formula; symmetry; case; theory; remark; result
Pt3Cu5; Cmmm; Li_Cu center (site 1 of 3), 1 in 20; HSE06; -; density of states within about 0.4 eV of the Fermi level 0.361 states/eV per atom
TaNb2WS8; R3m; V_S^0 center (site 6 of 8), 36-atom cell; rVV10; -; density of states within about 0.4 eV of the Fermi level 0.515 states/eV per atom
Ti3AlB4; Pmmm; Cd substituting for Al, 1 in 4; r2SCAN+SOC; -; density of states within about 0.4 eV of the Fermi level 0.349 states/eV per atom
cubic perovskite SrFeO3; Pm-3m; Rh_Fe center, 25% Rh; r2SCAN; -; "density of states within about 0.4 eV of the Fermi level 0.280 states/eV per atom; spin polarisation near the Fermi level -24.12 %; net spin moment of the cell 12.75 μB; largest spin moment on one atom 3.159 μB"
Ca2Au3InGa4; P-4m2; -; HSE06; -; density of states within about 0.4 eV of the Fermi level 0.338 states/eV per atom
CsKPb2Bi2; Cm; -; SOGGA; -; density of states within about 0.4 eV of the Fermi level 0.175 states/eV per atom
Hf2ZrTi5N8; R3m; -; vdW-DF2; -; density of states within about 0.4 eV of the Fermi level 0.408 states/eV per atom
CaCu2O3; Pmmn; Mg substituting for Ca, 1 in 8; LDA; -; density of states within about 0.4 eV of the Fermi level 0.280 states/eV per atom
CoPt9Sn2; P4/mmm; -; r2SCAN; not the ground state; "density of states within about 0.4 eV of the Fermi level 0.632 states/eV per atom; spin polarisation near the Fermi level -23.21 %; largest spin moment on one atom 2.398 μB"
ZrVB4; P6/mmm; Y_Zr center, 1 in 4; HISS; -; density of states within about 0.4 eV of the Fermi level 0.201 states/eV per atom
orthorhombic PtSi; Pnma; Cd substituting for Si, 1 in 16; optPBE-vdW; -; density of states within about 0.4 eV of the Fermi level 0.246 states/eV per atom
FeAl6; Cmcm; Ta_Al center (site 2 of 3), 1 in 24; HSE06; -; density of states within about 0.4 eV of the Fermi level 0.263 states/eV per atom
FeCoSn4; I422; Sn_Fe^0 center, 24-atom cell; vdW-DF-cx; -; "density of states within about 0.4 eV of the Fermi level 0.751 states/eV per atom; spin polarisation near the Fermi level -22.28 %; largest spin moment on one atom 1.913 μB"
Pd9Ag2Sn; P4/mmm; V_Pd^0 center (site 3 of 4), 24-atom cell; r2SCAN+SOC; -; density of states within about 0.4 eV of the Fermi level 0.788 states/eV per atom
Mo6CoAg; Pm-3; In substituting for Ag, 1 in 4; HSE12s; -; "density of states within about 0.4 eV of the Fermi level 0.489 states/eV per atom; spin polarisation near the Fermi level 2.88 %; largest spin moment on one atom 2.634 μB"
Rh2Cu2Zn3; R-3m; -; LDA; -; density of states within about 0.4 eV of the Fermi level 0.498 states/eV per atom
Pt2CuAl2; P4/mbm; Au substituting for Pt, 1 in 12; LDA; -; density of states within about 0.4 eV of the Fermi level 0.263 states/eV per atom
Nb8RuAl3C4; Imm2; -; rev-vdW-DF2; -; density of states within about 0.4 eV of the Fermi level 0.419 states/eV per atom
HfTiSe2Te2; P3m1; Sb_Te center (site 1 of 4), 1 in 12; r2SCAN+D3(BJ)-ATM; -; density of states within about 0.4 eV of the Fermi level 0.355 states/eV per atom
LaRhZn11; P-1; V_Zn^0 center (next to 2 La, 1 Rh and 9 Zn), 26-atom cell; SOGGA; -; density of states within about 0.4 eV of the Fermi level 0.410 states/eV per atom
Ti3Ir2NiInAl2; Amm2; -; HISS; -; density of states within about 0.4 eV of the Fermi level 0.117 states/eV per atom
ZrNi3Zn2; P-3m1; -; r2SCAN; -; density of states within about 0.4 eV of the Fermi level 0.616 states/eV per atom
CdPd3O4; Pm-3n; Cd_i^0 center, 32-atom cell; rev-vdW-DF2; -; density of states within about 0.4 eV of the Fermi level 0.263 states/eV per atom
TiN; -; -; PBEsol; -; density of states within about 0.4 eV of the Fermi level 0.394 states/eV per atom